DFT results

La3RuTl (space group P63/m) by r2SCAN meta-GGA => interband part of Im ε(ω) at a photon energy of 0.5 eV 68, interband part of Im ε(ω) at a photon energy of 0.75 eV 60, interband part of Im ε(ω) at a photon energy of 1 eV 47, interband part of Im ε(ω) at a photon energy of 1.25 eV 41, interband part of Im ε(ω) at a photon energy of 1.5 eV 30, interband part of Im ε(ω) at a photon energy of 2 eV 16
AgMgPO<sub>4</sub> (space group #2) by r2SCAN meta-GGA => conduction-band effective mass 0.60 m₀